Computed values

β-Si3N4(0001) (6.0 NH2/nm², 6.0 NH/nm²), surface N atom (bonded to Si, and to Mo of the adsorbate; accepting an H bond from N; level with the adsorbate-free surface's top heavy atom) beside the adsorbed product of the step N-MoF5* + NH3 → N-MoF4(NH2)* + HF (earlier: MoF6 binds at N-H and loses F as HF), surface coverage 0.67 nm⁻²; HSE06 ΔSCF on r2SCAN+rVV10 geometries (remark: its lab check passed, but had no case like this; the product may have lower forms; less sure, as electrons probably drifted into a level that the hole pulls down); core-level N 1s binding energy (from the vacuum level of the adsorbate-free surface, calibrated to one measured line): 401.00 eV; core-level N 1s binding-energy shift (relative to the substrate's own line): 0.57 eV
OH-terminated α-cristobalite SiO2(101) bearing 4.9 single Si–OH groups per square nanometer, N atom (in C12H31MoN4; bonded to 2 C and Mo; N-C 1.45 to 1.46 Å, N-Mo 1.96 Å) of the adsorbed product of the step O-H* + Mo(NtBu)2(NMe2)2 → O-Mo(NtBu)(NHtBu)(NMe2)2*, surface coverage 0.61 nm⁻²; r2SCAN ΔSCF on r2SCAN+rVV10 geometries (remark: its lab check passed, but had no case like this; the product may have lower forms); core-level N 1s binding energy (from the vacuum level of the adsorbate-free surface, calibrated to one measured line): 403.74 eV